Simulation summary

optB88-vdW predicts that a neutral missing Se atom (next to 3 Ta) in SnTaSe₄ (P-3m1, No. 164) (24-site supercell, all Δμ = 0 relative to the elemental phases) (remark: doubtful: it includes the strain energy of another functional's geometry) has a defect formation enthalpy ΔHf of 2.54 eV.
SevenNet-l3i5 (machine-learned potential) gives a neutral Te vacancy (site 3 of 5) in Sc2MnGeTe5 (P3m1) (36-atom cell, from the pure elements) (remark: doubtful: it includes the strain energy of another functional's geometry) a defect formation enthalpy ΔHf of 2.08 eV.
DFT (PBEsol) predicts that a neutral missing Al atom in AlBNAs (P1, No. 1) (36-site supercell, all Δμ = 0 relative to the elemental phases) has a defect formation enthalpy ΔHf of -0.41 eV.
SevenNet-0+D3(BJ) (machine-learned potential) gives a neutral Al vacancy (site 2 of 2) in YScIn2Al2N6 (P3m1) (36-atom cell, from the pure elements) a defect formation enthalpy ΔHf of 5.81 eV.
DFT (PBE) predicts that a neutral Y interstitial in beta-Y2Si2O7 (C2/m) (33-atom cell, from the pure elements) has a defect formation enthalpy ΔHf of 4.00 eV.
MACE-MPA-0 (machine-learned potential) gives a neutral Sn vacancy in Li5Sn2 (R-3m) (28-atom cell, Sn-rich) a defect formation enthalpy ΔHf of 1.46 eV.
r2SCAN meta-GGA gives a neutral missing Li atom in MnLiKO₂ (C2/m, No. 12) (30-site supercell, all Δμ = 0 relative to the elemental phases) (remark: doubtful: it includes the strain energy of another functional's geometry) a defect formation enthalpy ΔHf of 1.75 eV.
MACE-MPA-0+D3(BJ) (machine-learned potential) gives a neutral missing Mg atom in antifluorite magnesium germanide (Ge-rich environment, 24 atoms per supercell) a defect formation enthalpy ΔHf of 1.17 eV.